the gas-phase dissociation BFI2 → BI2 + F
functional: CCSD(T)//ωB97X-D3(BJ)
remark: not checked against measurements
bond dissociation energy at 0 K: 6.85 eV

gas-phase dissociation Ru(allyl)2(CO) → Ru(allyl)(CO) + allyl
functional: r2SCAN-D4//ωB97X-D3(BJ)
remark: not checked against measurements
bond dissociation energy at 0 K: 2.83 eV

Sc(SiH3)Cl + Cl channel of gas-phase Sc(SiH3)Cl2 dissociation
functional: ωB97M-V//ωB97X-D3(BJ)
remark: not checked against measurements
bond dissociation energy at 0 K: 5.11 eV

bond scission in a free InF2(OH) molecule to form InF2 and OH
functional: B2GP-PLYP-D3(BJ)//ωB97X-D3(BJ)
remark: not checked against measurements
bond dissociation energy at 0 K: 3.38 eV

the gas-phase dissociation PtMe2(cod) → PtMe(cod) + CH3, cod: 1,5-cyclooctadiene
functional: ωB97M-V//ωB97X-D3(BJ)
remark: not checked against measurements
bond dissociation energy at 0 K: 3.05 eV

gas-phase dissociation InBr3(PMe3) → InBr2(PMe3) + Br
functional: PBE0-D3(BJ)//ωB97X-D3(BJ)
remark: not checked against measurements
bond dissociation energy at 0 K: 3.49 eV

gas-phase dissociation FeCp(SiH3)(CO) → FeCp(CO) + SiH3
functional: PBE0-D3(BJ)//ωB97X-D3(BJ)
remark: not checked against measurements
bond dissociation energy at 0 K: 1.90 eV

SbCl2 + Br channel of gas-phase SbCl2Br dissociation
functional: ωB97M-V//ωB97X-D3(BJ)
remark: not checked against measurements
bond dissociation energy at 0 K: 2.69 eV

the gas-phase dissociation BMe2(OtBu) → BMe2 + OtBu
functional: B2GP-PLYP-D3(BJ)//ωB97X-D3(BJ)
remark: not checked against measurements
bond dissociation energy at 0 K: 5.77 eV

gas-phase dissociation SiMe(OEt)2 → SiMe(OEt) + OEt
functional: PBE0-D3(BJ)//ωB97X-D3(BJ)
remark: not checked against measurements; a structure keeps a stray imaginary mode
bond dissociation energy at 0 K: 3.28 eV

the gas-phase dissociation BMe2(SMe) → BMe2 + SMe
functional: r2SCAN-D4//ωB97X-D3(BJ)
remark: not checked against measurements
bond dissociation energy at 0 K: 4.35 eV

the gas-phase dissociation AlH(NH2)2 → Al(NH2)2 + H
functional: PBE0-D3(BJ)//ωB97X-D3(BJ)
remark: not checked against measurements
bond dissociation energy at 0 K: 3.51 eV

the gas-phase dissociation iPr → C3H6 + H, parent molecule: isopropyl radical
functional: CCSD(T)//ωB97X-D3(BJ)
remark: not checked against measurements
bond dissociation energy at 0 K: 1.50 eV

the gas-phase dissociation MoMeF2 → MoF2 + CH3
functional: B2GP-PLYP-D3(BJ)//ωB97X-D3(BJ)
remark: not checked against measurements
bond dissociation energy at 0 K: 2.61 eV

fragmentation of CuBr into copper and bromine atoms in the vapor phase
functional: B2GP-PLYP-D3(BJ)//ωB97X-D3(BJ)
remark: not checked against measurements; includes a large, rough spin-orbit shift
bond dissociation energy at 0 K: 3.21 eV

gas-phase dissociation SeH(NMe2) → SeH + NMe2
functional: r2SCAN-D4//ωB97X-D3(BJ)
remark: not checked against measurements
bond dissociation energy at 0 K: 1.82 eV

bond scission in a free SeO(OH) molecule to form SeO and OH
functional: ωB97M-V//ωB97X-D3(BJ)
remark: not checked against measurements
bond dissociation energy at 0 K: 2.58 eV

bond scission in a free C2F3Cl molecule to form CFCl and CF2, parent molecule: chlorotrifluoroethylene
functional: B2GP-PLYP-D3(BJ)//ωB97X-D3(BJ)
remark: not checked against measurements
bond dissociation energy at 0 K: 3.62 eV

YCl2(NH3) + Cl channel of gas-phase YCl3(NH3) dissociation
functional: B2GP-PLYP-D3(BJ)//ωB97X-D3(BJ)
remark: not checked against measurements
bond dissociation energy at 0 K: 5.71 eV

the gas-phase dissociation Sn(O)Me → SnO + CH3
functional: PBE0-D3(BJ)//ωB97X-D3(BJ)
remark: not checked against measurements
bond dissociation energy at 0 K: 0.73 eV

Zn(NH2) + F channel of gas-phase ZnF(NH2) dissociation
functional: CCSD(T)//ωB97X-D3(BJ)
remark: not checked against measurements
bond dissociation energy at 0 K: 5.52 eV

gas-phase dissociation HfCp(OMe)3 → HfCp(OMe)2 + OCH3
functional: r2SCAN-D4//ωB97X-D3(BJ)
remark: not checked against measurements
bond dissociation energy at 0 K: 4.65 eV

reaction P(OH)(g) → P(g) + OH(g)
functional: B2GP-PLYP-D3(BJ)//ωB97X-D3(BJ)
remark: not checked against measurements
bond dissociation energy at 0 K: 3.70 eV

gas-phase dissociation SiMe(CF3) → SiMe + CF3
functional: ωB97M-V//ωB97X-D3(BJ)
remark: not checked against measurements
bond dissociation energy at 0 K: 3.26 eV